DFT results

Compound, Symmetry, System, Method, Remark, Ionisation energy [eV]
(010) CsK2CdF5 surface, Immm, 9.6 Å film, HSEsol, -, 7.80
Na2UO4, Pbam, "(100) surface, 5.7 Å film", HSE06, -, 6.43
(10-10) InAl2P2As surface, P6_3mc, 3.5 Å film, PBEsol+D3, -, 5.12
(100) Pb4SnSSe4 surface, I4/m, 19.1 Å film, HSE06, -, 4.71
PtSSe, -, two-dimensional (2D) nanosheet, HSE12s+SOC, doubtful, 6.26
(11-20) CdZn3S4 surface, R3m, 5.8 Å film, LDA, -, 6.17
(100) Cs4RuO4 surface, I4/m, 12.8 Å film, HSE06, not the ground state, 2.40
NbSeI, F-43m, "(001) surface, 10.7 Å film", HSE03+SOC, doubtful: this k-mesh is coarse for a metal, 5.16
(010) YS2 surface, C2/m, 8.5 Å film, r2SCAN, -, 5.16
Ga2AsSb, P21, "(100) surface, 3.8 Å film", HSE06, doubtful: this k-mesh is coarse for a metal, 4.72
(110) NpCl4 surface, I4_1/amd, 14.5 Å film, r2SCAN, -, 7.58
Hf3TiS8, R-3m, "sheet, 1 layer", rVV10, -, 6.41
(001) SrSnF6 surface, Fm-3m, 4.4 Å film, r2SCAN+D3(BJ), -, 9.11
(100) In2GaAl2As5 surface, C2, 9.2 Å film, r2SCAN, -, 4.77
MgSiPAs, -, "(010) slab, about 8 Å thick ({110} on the underlying tetragonal axes), with Sb for the outermost As", mBEEF, -, 5.48
(010) FrSeO2F surface, P2_1/m, 9.9 Å film, PBEsol, -, 6.57
(010) CaBiS2Br surface, C2/m, 8.0 Å film, PBEsol, -, 5.84
(11-20) WMoAl2N4 surface, P3m1, 6.0 Å film, HSE06, -, 4.34
ZrSnSe4, Cmc2_1, "two-dimensional (2D) nanosheet, 1 layer", LDA, -, 5.17
RhTeBr, -, two-dimensional (2D) nanosheet, HISS, -, 6.83
BaAu2GeTe4, I222, "(010) surface, 11.9 Å film", PBEsol+D3(BJ), -, 5.35
(11-20) TlTaF6 surface, R-3m, 3.9 Å film, PBEsol, -, 8.73
(010) Al2BiSbO8 surface, Cmmm, 9.8 Å film, PBEsol, -, 7.54
Fr4OCl2, -, "(100) slab, about 14 Å thick (on the ordered crystal's own axes)", r2SCAN, -, 2.06
Si4C3Ge, Pmc21, "(110) surface, 8.6 Å film", PBEsol, -, 5.26
(11-20) Pb3SSe2 surface, P-3m1, 8.5 Å film, PBEsol, -, 4.64
(100) CaAg2SiSe4 surface, I222, 3.5 Å film, r2SCAN, -, 5.95
MgAl2Se4, -, sheet, mBEEF, -, 5.42
PdSe6I2, P-1, "sheet, 2 layers", rVV10, -, 5.51
KHS, R3m, "(11-20) surface, 7.4 Å film", PBEsol, -, 4.80
LiSrP, P63/mmc, "(11-20) surface, 8.7 Å film", PBEsol, -, 3.23
(001) RaAg2SnSe4 surface, I222, 8.5 Å film, r2SCAN, -, 5.27